Simulation summary

We ran r2SCAN with HSE06's shift on a-Hf0.68Y0.32O1.84 (remark: a learned potential made the glass) and found that its theoretical Tauc band gap is 5.432 eV and its index of refraction at 633 nm is 2.055.

We ran r2SCAN with HSE06's shift on a-Sb0.36Ge0.28S0.19Te0.17 (remark: a learned potential made the glass; this method failed a lab check: Tauc gap, between like materials) and found that its theoretical Tauc band gap is 0.435 eV.

When amorphous Ge39As7Te30Se24 is calculated with r2SCAN with HSE06's shift (remark: a learned potential made the glass; this method failed a lab check: Tauc gap, between like materials), the theoretical Tauc band gap is 0.845 eV.

We ran r2SCAN with HSE06's shift on amorphous aluminum lanthanum boron oxynitride (Al0.58La0.36B0.06O0.766N0.49) (remark: a learned potential made the glass) and found that its theoretical Tauc band gap is 4.002 eV and its index of refraction at 633 nm is 2.043.

When amorphous aluminum calcium silicon oxynitride (Al0.66Ca0.2Si0.14O1.125N0.23) is calculated with r2SCAN with HSE06's shift (remark: a learned potential made the glass), the theoretical Tauc band gap is 5.030 eV and the index of refraction at 633 nm is 1.734.

When a-Se0.83Si0.1Ge0.07 is calculated with r2SCAN with HSE06's shift (remark: a learned potential made the glass; this method failed a lab check: Tauc gap, between like materials), the theoretical Tauc band gap is 1.726 eV.

When a-Ta0.59Nb0.22Zr0.1Ga0.09O2.36 is calculated with r2SCAN with HSE06's shift (remark: a learned potential made the glass), the theoretical Tauc band gap is 4.564 eV and the index of refraction at 633 nm is 2.071.

When a-Al0.7Mg0.3O1.35 is calculated with r2SCAN with HSE06's shift (remark: a learned potential made the glass), the theoretical Tauc band gap is 5.204 eV and the index of refraction at 633 nm is 1.665.

We ran r2SCAN with HSE06's shift on Si-Al-O-N glass (cation ratio Si:Al = 59:41, N/(N+O) = 0.38) (remark: a learned potential made the glass) and found that its theoretical Tauc band gap is 5.335 eV and its index of refraction at 633 nm is 1.776.

We ran r2SCAN with HSE06's shift on a-Zr0.37La0.34Al0.29O1.69 (remark: a learned potential made the glass) and found that its theoretical Tauc band gap is 5.363 eV and its index of refraction at 633 nm is 2.014.

When amorphous Al67Si24Zr9 oxynitride with 35% N is calculated with r2SCAN with HSE06's shift (remark: a learned potential made the glass), the theoretical Tauc band gap is 4.142 eV and the index of refraction at 633 nm is 1.856.

When a-Zr0.67Ti0.33Ox is calculated with r2SCAN with HSE06's shift (remark: a learned potential made the glass), the theoretical Tauc band gap is 4.298 eV and the index of refraction at 633 nm is 2.260.

When a-Ti0.3Nb0.27Zr0.24Si0.19O2.13 is calculated with r2SCAN with HSE06's shift (remark: a learned potential made the glass), the theoretical Tauc band gap is 4.301 eV and the index of refraction at 633 nm is 2.145.

When a-Te0.62S0.31Sn0.07 is calculated with r2SCAN with HSE06's shift (remark: a learned potential made the glass; this method failed a lab check: Tauc gap, between like materials), the theoretical Tauc band gap is 0.694 eV.

We ran r2SCAN with HSE06's shift on amorphous As14Sn11Te75 (remark: a learned potential made the glass; this method failed a lab check: Tauc gap, between like materials) and found that its theoretical Tauc band gap is 0.375 eV.

We ran r2SCAN with HSE06's shift on amorphous aluminum silicon oxynitride (Al0.75Si0.25O1.371N0.169) (remark: a learned potential made the glass) and found that its theoretical Tauc band gap is 5.589 eV and its index of refraction at 633 nm is 1.685.